Crystal, System, Theory, Remark, Result
a-In-Ga-O (cation ratio In:Ga = 1:1), hydroxyl's O at interstitial H (charge +1), r2SCAN with a full core hole, such values missed their lab check; a learned potential made the glass; some sites include a lasting rearrangement of the glass, "normalized first moment of the O K-edge absorption spectrum over 528–548 eV (1 eV broadening, calibrated to the measured ZnO peak, 5-site average for O bound to 2 In) 539.26 eV; centroid of the O K-edge X-ray absorption spectrum from 528 to 548 eV, broadened by 1 eV, aligned to the experimental peak of ZnO and averaged over the 9 O sites coordinated by 2 In and 1 Ga 539.60 eV; normalized first moment of the O K-edge absorption spectrum over 528–548 eV (1 eV broadening, calibrated to the measured ZnO peak, 5-site average for O bound to 3 In) 539.18 eV; centroid of the O K-edge X-ray absorption spectrum from 528 to 548 eV, broadened by 1 eV, aligned to the experimental peak of ZnO and averaged over the 9 O sites coordinated by 1 In and 1 Ga 539.69 eV; mean shift of the O K-edge absorption onset relative to the same atom in the defect-free structure (32 sites) 1.85 eV; displacement of the oxygen K-edge absorption threshold energy from the same atom's defect-free value, minimum over 32 sites 0.77 eV"
amorphous Ga₂O₃, hydroxyl's O at interstitial H (charge +1), r2SCAN with half a core hole, such values missed their lab check; a learned potential made the glass; some sites include a lasting rearrangement of the glass, "O K-edge NEXAFS centroid position (528 to 548 eV, broadened by 1 eV, energy axis calibrated on the experimental ZnO peak, mean of 31 absorbing sites) 540.54 eV; lowest of 31 site-resolved oxygen K-edge absorption centroids (taken from 528 to 548 eV, spectra broadened by 1 eV and calibrated to the experimental ZnO peak) 540.04 eV; center of gravity of the O K-edge absorption spectrum between 528 and 548 eV (broadened by 1 eV, calibrated against the measured peak of ZnO, highest of 31 sites) 540.90 eV; site-to-site scatter of the normalized first moment of the O K-edge absorption spectrum (1σ, 31 sites) 0.23 eV; normalized first moment of the O K-edge absorption spectrum over 528–548 eV (1 eV broadening, calibrated to the measured ZnO peak, 26-site average for O bound to 2 Ga) 540.54 eV; normalized first moment of the O K-edge absorption spectrum over 528–548 eV (1 eV broadening, calibrated to the measured ZnO peak, 5-site average for O bound to 3 Ga) 540.50 eV"